Task: estimate the DFT (r2SCAN) result for molybdenum incorporated on the niobium sublattice in A15 niobium-germanium (substituted fraction x = 1/24) (remark: doubtful).
Answer: density of states N(E) averaged over approximately E_F ± 0.4 eV 0.913 states/eV per atom

Q: What does WC give for the (10-10) surface of ZrN (P63/mmc) (11.0 Å film) (remark: doubtful: it includes the strain energy of another functional's geometry)?
A: The E_surf is 2.36 J/m².